GaInSe2 (space group No. 84) | TASK | electron band mass: 0.41 m0
H2Ca2O3 (space group No. 164), +1.6% uniaxial strain along [11-20] | r2SCAN+rVV10 | electron band mass: 0.52 m0
PbCaRb2Br6 (space group No. 225) | vdW-DF-cx | electron band mass: 0.43 m0
Zr3Hf3Y4O18 (space group No. 8) | vdW-DF3-opt1 (remark: doubtful) | electron band mass: 0.95 m0
Zn3LiKO4 (space group No. 8) | SG4 | electron band mass: 0.28 m0
Ga3Al3S6TeSe2 (space group No. 8) | BLYP+D3(BJ) (remark: doubtful) | electron band mass: 0.38 m0
pyrite-type GeN2 (space group Pa-3), +0.5% biaxial strain in the (001) plane | DFT (r2SCAN) | electron band mass: 0.51 m0
CCl4 (space group No. 121) | rVV10 | electron band mass: 1.55 m0